Calculated properties

| formula | theory | relative energy E_rel vs. form 1 of the C2221 structure [meV atom⁻¹] |
|---|---|---|
| tetragonal PbSnF4 | r²SCAN+rVV10 | -44.98 |